Computed values

* monoclinic Tl<sub>2</sub>HfBr<sub>2</sub>I<sub>4</sub> (C2/m): r2SCAN minimum first-shell distance around I 2.861 Å, longest I–neighbour distance in the first coordination sphere 2.861 Å